{"compound": "product complex for WCl5 + Si(OSiH3)3 → WCl4 + SiCl(OSiH3)3 in the gas phase", "system": "triplet; second reactant: a molecular model of an E′ centre, which is a threefold Si with an unpaired electron; surface modeled: silica", "method": "ωB97M-V//ωB97X-D3(BJ)", "remark": "not checked against measurements; strong spin-orbit coupling is left out", "enthalpy change from the free reactants at 298 K [kJ mol⁻¹]": -304.7}